compound; symmetry; case; functional; remark; result
monoclinic hafnium(IV) oxide; -; S–Sr defect pair (S_{O}–Sr_{Hf}), most stable geometry for each charge state; HSE; not checked against measurements; "ΔEf (q = -2, EF = E_VBM) at a hydrostatic volume change ΔV/V0 = -1.5% 328 meV; ΔEf (q = -2, EF = E_VBM) at a hydrostatic volume change ΔV/V0 = +1.5% -324 meV; formation energy at -2% (001) biaxial strain relative to the unstrained crystal, charge state -2, Fermi level at the valence band maximum 1265 meV; formation energy at +2% (001) biaxial strain relative to the unstrained crystal, charge state -2, Fermi level at the valence band maximum -1100 meV; change in defect formation energy at -1% strain under uniaxial stress along [100], charge state -2, Fermi level at the VBM 151 meV; change in defect formation energy at +1% strain under uniaxial stress along [100], charge state -2, Fermi level at the VBM -164 meV"
wurtzite gallium mononitride; -; Sn–vacancy defect pair (Sn_{Ga}–Vac_{Ga}), most stable geometry for each charge state; HSE; not checked against measurements; "ΔEf (q = -1, EF = E_VBM) at a hydrostatic volume change ΔV/V0 = -1.5% 149 meV; ΔEf (q = -1, EF = E_VBM) at a hydrostatic volume change ΔV/V0 = +1.5% -161 meV; formation energy at -2% (001) biaxial strain relative to the unstrained crystal, charge state -1, Fermi level at the valence band maximum 248 meV; formation energy at +2% (001) biaxial strain relative to the unstrained crystal, charge state -1, Fermi level at the valence band maximum -524 meV; formation energy at -1% strain under [100] uniaxial stress relative to the unstrained crystal, charge state -1, energetically most favourable orientation, Fermi level at the valence band maximum -2 meV; formation energy at +1% strain under [100] uniaxial stress relative to the unstrained crystal, charge state -1, energetically most favourable orientation, Fermi level at the valence band maximum -114 meV"
monoclinic zirconium(IV) oxide; P2_1/c, no. 14; La–N defect pair (La_{Zr}–N_{O}), most stable geometry for each charge state; HSE; "the supercell may bias an open shell's anisotropy; not checked against measurements"; "ΔEf (q = +3, EF = E_VBM) at a hydrostatic volume change ΔV/V0 = -1.5% 367 meV; ΔEf (q = +3, EF = E_VBM) at a hydrostatic volume change ΔV/V0 = +1.5% -393 meV; formation energy at -2% (001) biaxial strain relative to the unstrained crystal, charge state +3, Fermi level at the valence band maximum 232 meV; formation energy at +2% (001) biaxial strain relative to the unstrained crystal, charge state +3, Fermi level at the valence band maximum -547 meV; change in defect formation energy at -1% strain under uniaxial stress along [100], charge state +3, Fermi level at the VBM 115 meV; change in defect formation energy at +1% strain under uniaxial stress along [100], charge state +3, Fermi level at the VBM -127 meV"
alpha-Al2O3; R-3c; C on O's site next to F on O's site, in its lowest form at each charge; HSE; "the pair may not be bound; the supercell may bias an open shell's anisotropy; not checked against measurements"; "ΔEf (q = +2, EF = E_VBM) at a hydrostatic volume change ΔV/V0 = -1.5% 195 meV; ΔEf (q = +2, EF = E_VBM) at a hydrostatic volume change ΔV/V0 = +1.5% -196 meV; formation energy at -2% (001) biaxial strain relative to the unstrained crystal, charge state +2, Fermi level at the valence band maximum 579 meV; formation energy at +2% (001) biaxial strain relative to the unstrained crystal, charge state +2, Fermi level at the valence band maximum -182 meV; formation energy at -1% strain under [100] uniaxial stress relative to the unstrained crystal, charge state +2, energetically most favourable orientation, Fermi level at the valence band maximum 83 meV; formation energy at +1% strain under [100] uniaxial stress relative to the unstrained crystal, charge state +2, energetically most favourable orientation, Fermi level at the valence band maximum -38 meV"
monoclinic gallium sesquioxide; -; Hf–Li defect pair (Hf_{Ga}–Li_{Ga}), most stable geometry for each charge state; HSE; not checked against measurements; "ΔEf (q = -1, EF = E_VBM) at a hydrostatic volume change ΔV/V0 = -1.5% 177 meV; ΔEf (q = -1, EF = E_VBM) at a hydrostatic volume change ΔV/V0 = +1.5% -183 meV; formation energy at -2% (001) biaxial strain relative to the unstrained crystal, charge state -1, Fermi level at the valence band maximum 260 meV; formation energy at +2% (001) biaxial strain relative to the unstrained crystal, charge state -1, Fermi level at the valence band maximum -428 meV; change in defect formation energy at -1% strain under uniaxial stress along [100], charge state -1, Fermi level at the VBM 40 meV; change in defect formation energy at +1% strain under uniaxial stress along [100], charge state -1, Fermi level at the VBM -43 meV"
zinc blende SiGe; -; Re-for-Si substitution, ordered alloy, lowest-energy configuration for each charge state; HSE; not checked against measurements; "ΔEf (q = -1, EF = E_VBM) at a hydrostatic volume change ΔV/V0 = -1.5% 24 meV; ΔEf (q = -1, EF = E_VBM) at a hydrostatic volume change ΔV/V0 = +1.5% -22 meV; change in defect formation energy at -2% biaxial strain in the (001) plane, most favorable orientation, charge state -1, Fermi level at the VBM -71 meV; change in defect formation energy at +2% biaxial strain in the (001) plane, most favorable orientation, charge state -1, Fermi level at the VBM -220 meV; formation energy at -1% strain under [110] uniaxial stress relative to the unstrained crystal, charge state -1, energetically most favourable orientation, Fermi level at the valence band maximum -63 meV; formation energy at +1% strain under [110] uniaxial stress relative to the unstrained crystal, charge state -1, energetically most favourable orientation, Fermi level at the valence band maximum -52 meV"
cubic yttrium sesquioxide; Ia-3, no. 206; Ge–vacancy defect pair (Ge_{Y}–Vac_{O}), most stable geometry for each charge state; HSE; "it may have changed its form; not checked against measurements"; "ΔEf (q = +3, EF = E_VBM) at a hydrostatic volume change ΔV/V0 = -1.5% -135 meV; change in defect formation energy at -2% biaxial strain in the (001) plane, most favorable orientation, charge state +3, Fermi level at the VBM -129 meV"
hexagonal lanthanum sesquioxide; -; F–Hf defect pair (F_{O}–Hf_{La}), most stable geometry for each charge state; HSE; not checked against measurements; "ΔEf (q = +2, EF = E_VBM) at a hydrostatic volume change ΔV/V0 = -1.5% -56 meV; ΔEf (q = +2, EF = E_VBM) at a hydrostatic volume change ΔV/V0 = +1.5% 43 meV; formation energy at -2% (001) biaxial strain relative to the unstrained crystal, charge state +2, Fermi level at the valence band maximum -76 meV; formation energy at +2% (001) biaxial strain relative to the unstrained crystal, charge state +2, Fermi level at the valence band maximum 210 meV; formation energy at -1% strain under [100] uniaxial stress relative to the unstrained crystal, charge state +2, energetically most favourable orientation, Fermi level at the valence band maximum 20 meV; formation energy at +1% strain under [100] uniaxial stress relative to the unstrained crystal, charge state +2, energetically most favourable orientation, Fermi level at the valence band maximum 20 meV"